First-principles data

Q: What does AM05 give for SnLa3N2 in No. 139?
A: The density of states within about 0.2 eV of the Fermi level is 0.560 states/eV per atom.

Q: What does r²SCAN+D3(BJ) give for AsO2 in No. 53?
A: The lattice constant a is 5.917 Å, the lattice constant b is 4.897 Å, the lattice constant c is 5.364 Å, the density is 4.570 g/cm³, the mean distance to the nearest neighbour is 1.791 Å and the shortest distance from As to its first shell of neighbours is 1.784 Å.